DFT results

1. gas-phase reaction CaH2 → CaH + H: a collision-limit estimate on ωB97M-V//PBE0-D3(BJ) (remark: not checked against measurements) common logarithm of an upper bound on the high-pressure-limit rate constant in s⁻¹ at 200 °C -13.6, common logarithm of an upper bound on the high-pressure-limit rate constant in s⁻¹ at 300 °C -8.6, common logarithm of an upper bound on the high-pressure-limit rate constant in s⁻¹ at 400 °C -5.0
2. Al₃Sc (Pm-3m), Ru incorporated on the Sc sublattice: DFT-r2SCAN defect relaxation volume (216-site supercell) -7.8 Å^3, nearest defect atom–Al distance 2.52 angstrom, off-center displacement of the Ru defect atom 0.50 angstrom, Bader net charge of the ruthenium atom forming the defect -2.81 e
3. F on O's site in amorphous In-Ga oxide (In:Ga = 2:1), at an O site originally bonded to Ga at 1.90 Å, In at 2.14 Å, In at 2.20 Å, In at 2.43 Å, Fermi level at the conduction band minimum, against ½F2 and ½O2: DFT-HSE06 (remark: a learned potential made the glass; not checked against measurements; one site in one model) formation energy of the defect in the +1 charge state -1.27 eV
4. C in place of one N atom 4.8 Å below the N-terminated ε-TaN(10-11) surface: rev-vdW-DF2 (remark: this method missed its lab check on pure metals; run without spin, though it may be magnetic) substitution energy (C taken from gaseous CH4 minus 2 H2, N returned to gaseous NH3 minus 3/2 H2) 1.87 eV
5. Nb-for-Mo substitution in a freestanding monolayer of MoSi₂N₄: DFT-HSE06 (remark: depends on the cell's size; such values missed their lab check) (+/0) CTL above the VBM -0.17 eV, (+/0) CTL below the CBM 2.46 eV, vacuum-referenced (+1/0) charge transition level -5.97 eV
6. amorphous Ga-Zn oxide (Ga:Zn = 1:1), Ga atom (bonded to 4 O at 1.81 to 1.88 Å), defect-free, quenched sample 2: HSE06 on r2SCAN geometries (remark: such values missed their lab check; a learned potential made the glass) C_Q (e²qQ/h) of ⁷¹Ga 14.9 MHz
7. single Ni atom on free-standing monolayer 1H-MoSe₂ with a V_MoSe3 vacancy complex (one Mo and three neighbouring Se, cut from the upper face): rev-vdW-DF2 on r2SCAN+rVV10 geometries (remark: not checked against measurements; the top is a crossing of two electronic states; assumes that the spin changes freely; leaving the opening costs more) E_a for penetration of the sheet from above, from the landing site 0.12 eV, E_b(bottom→top) through the sheet, referenced to the landing site 0.07 eV
8. gas-phase dissociation Me2C=CH2 → CH3CCH2 + CH3, parent molecule: isobutene: r2SCAN-D4//ωB97X-D3(BJ) (remark: not checked against measurements) bond cleavage energy at 0 K 3.82 eV
9. amorphous InGaZnO4 of low density (5.24 g/cm³), In atom (neighbours O at 2.00, 2.06, 2.12 and 2.12 Å; nearest metal Ga at 3.11 Å; 4.31 Å from the defect) at an O vacancy (charge +1; the missing O was bonded to 2 In and 2 Zn; nearest metals In at 2.2 Å, Zn at 2.4 Å, In at 2.5 Å, Zn at 2.6 Å and Ga at 3.7 Å): HSE06 on r2SCAN geometries (remark: a learned potential made the glass; this form is never the stable one in HSE06) s-channel spin population in the atom's projector augmented-wave sphere 0.003 electrons, p-electron spin moment of the atom within its PAW sphere 0.002 electrons, net spin of d character in the atom's projector augmented-wave sphere 0.000 electrons
10. CH2F2 adsorbed on hydroxylated anatase TiO2(001), with 4.7 terminal OH per nm², coverage 0.78 per nm², intact: ωB97M-V//r2SCAN+rVV10 (remark: not checked against measurements; the real surface's reconstruction is left out) adsorption energy E_ads (negative = exothermic) -0.39 eV
11. reaction HCl* → Cl* + H* on Ni/Si-terminated NiSi(010) (axes b < a < c): RPBE//rev-vdW-DF2 (remark: not checked against measurements) ΔE of reaction with adsorbates at infinite separation -1.44 eV
12. SiH₂Cl₂* → SiHCl₂* + H* on the Si-terminated tetragonal WSi₂(112) surface: harmonic transition-state theory on optB88-vdW//rev-vdW-DF2 (remark: the same calculation in rev-vdW-DF2 missed its lab check on barriers) log10(k_f/s⁻¹) at 200 °C 9.2, log10(k_f/s⁻¹) at 300 °C 9.6, log10(k_f/s⁻¹) at 400 °C 9.9, log10(k_rev/s⁻¹) at 300 °C, per site at unit coverages -0.5, log₁₀ of the surface reaction probability per collision from the gas phase at 300 °C -2.4